DFT results

Crystal, System, Method, Result
oxidative addition (OA) saddle point of the gas-phase reaction Mo(C6H6)(CO)2 + SiH2Cl2 → Mo(SiH2Cl)(C6H6)Cl(CO)2, on the singlet potential energy surface, ωB97X-D3(BJ), imaginary frequency ν‡ (absolute value) 99 cm⁻¹; net charge of the first reactant fragment from Hirshfeld population analysis 0.13 e
transition state of the gas-phase protolysis MoH2(EtCp)2 + CH3OH → MoH(CH3O)(EtCp)2 + H2, on the singlet potential energy surface, ωB97X-D3(BJ), imaginary frequency ν‡ (absolute value) 1050 cm⁻¹; bond length d_Mo–H of the additional bond between the two reacting species 2.41 angstrom; Mayer bond order (MBO) of the additional Mo–H bond linking the reactants 0.15; net charge of the first reactant fragment from Hirshfeld population analysis 0.34 e
"second transition state in the aqueous cleavage of the In-O bond of In(OH)2(H2O)-OZn(OH)(H2O)2 (a cluster model of an oxide of In, Ga, Zn or Sn, such as IGZO or ITO) by H2O2 (keeping its O-O bond)", "3 further explicit waters, etchant at 1 mol/L, a path on which the metal first binds the new group; at this point: H transfer", B3LYP-D4/C-PCM, imaginary frequency (absolute value) 246 cm⁻¹
oxidative addition (OA) saddle point of the gas-phase reaction RhCl3 + CH4 → RhH(CH3)Cl3, on the triplet surface, ωB97X-D3(BJ), imaginary frequency ν‡ (absolute value) 38 cm⁻¹; net charge of the first reactant fragment from Hirshfeld population analysis -0.09 e; total spin population on the atoms of the first reactant 1.98
saddle point of the gas-phase TaF5 + CH3C(O)OH → Ta(CH3C(O)O)F4 + HF protolysis step, on the singlet potential energy surface, ωB97X-D3(BJ), imaginary frequency ν‡ (absolute value) 183 cm⁻¹; net charge of the first reactant fragment from Hirshfeld population analysis -0.04 e
the transition state of the gas-phase protolysis Ti(NH2)CpCl2 + NH3 → Ti(NH2)2CpCl + HCl, "singlet path, step 1 of 2", ωB97X-D3(BJ), imaginary frequency ν‡ (absolute value) 39 cm⁻¹; net charge of the first reactant fragment from Hirshfeld population analysis -0.18 e
the transition state of the gas-phase insertion MoO2Cl2 + GeH2 → MoO2(GeH2Cl)Cl, "singlet path, step 2 of 2", ωB97X-D3(BJ), imaginary frequency ν‡ (absolute value) 50 cm⁻¹; net charge of the first reactant fragment from Hirshfeld population analysis -0.17 e
transition state of the gas-phase abstraction Sc(Me-amd)3 + OH → Sc(CH3NC(CH2)NCH3)(Me-amd)2 + H2O, "doublet path; Me-amd: N,N'-dimethylacetamidinate", ωB97X-D3(BJ), imaginary frequency ν‡ (absolute value) 1345 cm⁻¹; net charge of the first reactant fragment from Hirshfeld population analysis 0.12 e; total spin population on the atoms of the first reactant 0.38